Calculated properties

r2SCAN meta-GGA gives Ti5Co6Al (Immm, orthorhombic) a heat of formation of -0.5 eV atom⁻¹.
HSE06 hybrid DFT predicts that Ba3SrCa2W2O12 (P1) has a calculated bandgap of 4.4 eV.
r2SCAN meta-GGA gives Pd3PtSe4 (P4_2/m, tetragonal) a B/G ratio of 3.68, a longitudinal elastic wave velocity (vl) of 4.08 km s⁻¹, a sound velocity vT (shear mode) of 1.82 km s⁻¹, a Debye-averaged speed of sound of 2.06 km s⁻¹, a characteristic Debye temperature Θ of 225 K and a minimum phonon thermal conductivity of 0.58 W/mK.
r2SCAN meta-GGA predicts that Sr4Pd3Ga (Pmm2, orthorhombic) has a Vzz(Ga) of 5.81 ×10²¹ V/m², an EFG asymmetry (Ga) of 0.20, an absolute value of eQV_zz/h at the gallium nucleus of 24.0 MHz and a maximum gallium nuclear quadrupole resonance (NQR) frequency of 12.1 MHz.